First-principles data

| crystal | symmetry | method | absorption threshold for vertical transitions at α = 1 μm⁻¹ [eV] | computed excess of the optical onset over the energy gap [eV] | absorption threshold for vertical transitions at α = 10 μm⁻¹ [eV] | direct-transition absorption coefficient α(589 nm) [per μm] | photovoltaic efficiency limit of a 0.5 μm film from direct optical transitions [%] |
|---|---|---|---|---|---|---|---|
| (H3O)2LiTiF6 | C2/m | r²SCAN+U+rVV10 shifted to the HSE06 gap | 7.94 | 4.39 | 8.18 | 0.00 | 0.0 |